Simulation summary

## MgZn2-type Re₂Y
r2SCAN meta-GGA results
mass density: 13.75 g/cc
energy above the convex hull of competing phases: -174 meV per atom
cohesion energy: 6.63 eV atom⁻¹
density of states at the Fermi level: 0.71 per eV per atom

## CaCrC2 [P63/mmc], wavelength: 633, thickness: 10
DFT (PBE) results
minimum principal-axis plasma energy ħω_p,min: 0.86 eV
R(633 nm): 43 %
plasmonic FOM (−Re ε/Im ε) at 633 nm: 0.00
L* value: 68
CIELAB red–green component: 3
yellowness (b*): 10